First-principles data

Compound	Space group	System	Theory	Remark	Principal ¹⁷⁷Hf hyperfine value (smallest in size) [MHz]	Principal ¹⁷⁷Hf hyperfine value (middle in size) [MHz]	Principal ¹⁷⁷Hf hyperfine value (largest in size) [MHz]
monoclinic hafnia	P21/c	Fe_i, charge +3, spin 3/2, about Ci symmetry, nucleus: Hf with 7 O at 2.04 to 2.29 Å, 3.8 Å from the atom with the most spin, mean of 2 alike	HSE06	hardly checked against measurements for such a metal; the isotropic part lacks core polarization	1.02	1.05	1.46
HfZrO4	Pc	vacancy of O next to a vacancy of O, polar orthorhombic phase, Hf and Zr in alternate (001) planes, charge -1, spin 1/2, on the O site with 2 Hf and 2 Zr at a mean 2.19 Å and the O site with 2 Hf and 2 Zr at a mean 2.19 Å, about C1 symmetry, nucleus: Hf with 7 O at 2.04 to 2.26 Å, 3.5 Å from the atom with the most spin	HSE06	hardly checked against measurements for such a metal; this charge is never the stable one; the isotropic part lacks core polarization	10.3	11.3	12.0
zircon-type hafnium orthosilicate	-	P_Si, charge 0, spin 1/2, about C2 symmetry, nucleus: Hf with 8 O at 2.11 to 2.27 Å, 3.5 Å from the atom with the most spin, mean of 2 alike	HSE06	this charge is never the stable one; the isotropic part lacks core polarization	-5.93	-6.87	-6.88